{"compound": "triclinic Ca5CAs2", "space_group": "P-1", "method": "r2SCAN+rVV10", "average volume per atom [Å3/atom]": 24.9}
{"compound": "inverse spinel NFO", "space_group": "P4122", "method": "r2SCAN+U", "average volume per atom [Å3/atom]": 10.4}
{"compound": "orthorhombic Zn3In2N4", "space_group": "C2221", "method": "DFT (r2SCAN)", "average volume per atom [Å3/atom]": 13.5}
{"compound": "orthorhombic CuIrO4", "space_group": "Cmmm", "method": "DFT (r2SCAN)", "average volume per atom [Å3/atom]": 10.2}
{"compound": "orthorhombic MoNi2Si2", "space_group": "Pbcm", "method": "DFT (r2SCAN)", "average volume per atom [Å3/atom]": 12.0}
{"compound": "monoclinic La6O8(O2)", "space_group": "P21/c", "method": "DFT (r2SCAN)", "average volume per atom [Å3/atom]": 16.0}
{"compound": "monoclinic BiAl2Se5", "space_group": "C2/c", "method": "r2SCAN+rVV10", "average volume per atom [Å3/atom]": 28.5}
{"compound": "orthorhombic La2TiAu4O2", "space_group": "Cmcm", "method": "DFT (r2SCAN)", "average volume per atom [Å3/atom]": 20.1}